Computed values

When Co2RuTa [P4/mmm] is calculated with GGA-PBE (remark: without LO-TO splitting), the top optical phonon is 228 cm⁻¹.

We ran PET-MAD-S 1.6 (machine-learned potential) on TaNb2TiC4 [P2/m] (uniaxially strained by +3.6% along [010]) (remark: without LO-TO splitting) and found that its top optical phonon is 669 cm⁻¹.